{"compound": "Rb2KTaNb2O9", "space_group": "P3m1", "method": "SOGGA11-X", "remark": "doubtful: it includes the strain energy of another functional's geometry", "ΔH_mix relative to Rb2KNb3O9 (P3m1) and Rb2KTa3O9 (P3m1) [meV per atom]": 3.713}